First-principles data

Calculations on K₂Pb₂TeSe₂ (space group C2/c) with GGA-PBEsol yield a computed bandgap energy of 0.93 eV.
With G0W0 with spin-orbit coupling, we obtain for the cesium calcium tin bromide Cs₂CaSnBr₆ (space group Fm3̄m) a computed bandgap energy of 5.05 eV.
Calculations on the lithium copper iron oxide Li₇CuFe₂O₁₀ (space group P1̄) with r2SCAN+U yield a computed bandgap energy of 1.36 eV.
With HSE, we obtain for RbClF₄ (space group I4/mcm) a computed bandgap energy of 5.54 eV.
With GGA-PBE, we obtain for the cesium cadmium gold sulfide CsCdAuS₂ (space group Cmme) a computed bandgap energy of 2.06 eV. Experimentally, CsCdAuS2 (phase not stated) has a band gap of 3.0 eV.
Calculations on LiGeCl3 (space group R3c) with HSE yield a computed bandgap energy of 4.36 eV.
Calculations on VCr₄ intermetallic (space group I4/m) (no spin) with GGA-PBE yield a computed bandgap energy of 0.00 eV.
With r2SCAN+rVV10, we obtain for MnSe (space group P-43m) a computed bandgap energy of 1.42 eV. In the lab, MnSe (NaCl type, Fm-3m) shows a band gap of 2.5 eV.
Calculations on Ba₅OTe₄ (space group P4/nmm) with HSE yield a computed bandgap energy of 2.41 eV.
Calculations on MgSeO4 (space group Cmcm) with HSE yield a computed bandgap energy of 5.34 eV.
Calculations on the cadmium indium gallium sulfide CdInGaS₄ (space group R3m) with HSE yield a computed bandgap energy of 1.39 eV. Experimentally, CdInGaS4 (phase not stated) has a band gap of 2.58 eV (single crystal, 20 K, indirect, optical absorption edge).
With DD-r2SCANH, we obtain for ScB₃O₆ (space group P6₃/m) a computed bandgap energy of 8.51 eV.
Calculations on K2SnO2F2 (space group I4/mmm) with HSE yield a computed bandgap energy of 3.05 eV.
With r²SCAN, we obtain for the calcium indium arsenide Ca₃InAs₃ (space group Pnma) a computed bandgap energy of 1.13 eV.
Calculations on BaSrHf2O6 (space group I-42m) with HSE yield a computed bandgap energy of 5.51 eV.
Calculations on sodium hydroxide (space group P2₁/c) with r2SCAN+rVV10 yield a computed bandgap energy of 4.53 eV.
Calculations on the lithium nickel oxide Li₂NiO₂ (space group Immm) with HSE yield a computed bandgap energy of 3.80 eV.
Calculations on TlC₈F (space group P3) with HSE yield a computed bandgap energy of 0.21 eV.
With GGA-PBE, we obtain for Sc2MgMo3 (space group P63/mmc) a computed bandgap energy of 0.00 eV.
With r2SCAN+U, we obtain for the mercury manganese vanadium oxide HgMnV₂O₆ (space group I4₁/amd) a computed bandgap energy of 1.49 eV.
Calculations on the potassium lithium beryllium fluoride KLiBe₂F₆ (space group C2/c) (start: r²SCAN) with GW (G0W0@r2SCAN) yield a computed bandgap energy of 12.84 eV.
With HSE, we obtain for As₂TeSe₂ (space group C2/m) a computed bandgap energy of 0.82 eV. Experimentally, As2TeSe2 (amorphous) has an optical gap of 1.01 eV (optical absorption edge).
Calculations on the copper gold iodide CuAuI₂ (space group Ibam) with HSE yield a computed bandgap energy of 2.35 eV.
Calculations on Mg₂InSbN₄ (space group Pmn2₁) with r²SCAN yield a computed bandgap energy of 1.53 eV.
Calculations on bismuth oxysulfide (space group Pnma) with HSE yield a computed bandgap energy of 1.54 eV.
With HSE, we obtain for the barium gold tin selenide BaAu₂SnSe₄ (space group I222) a computed bandgap energy of 1.42 eV.
Calculations on Cr2MoAsO8 (space group Immm) with r²SCAN yield a computed bandgap energy of 0.96 eV.
Calculations on lithium orthoniobate (space group P4̄3m) (start: r²SCAN) with GW (G0W0@r2SCAN) yield a computed bandgap energy of 8.06 eV.
With HSEsol, we obtain for the sodium cadmium antimonide NaCdSb (space group P6₃/mmc) a computed bandgap energy of 0.74 eV.
With r2SCANh, we obtain for BaCuSc(CN₂)₃ (space group P6₃) a computed bandgap energy of 3.09 eV.
With GGA-PBE, we obtain for the tungsten nickel phosphide WNiP₂ (space group P6₃/mmc) a computed bandgap energy of 0.00 eV.
With HSE, we obtain for BaCa₂Bi₂ intermetallic (space group P3̄m1) a computed bandgap energy of 1.64 eV.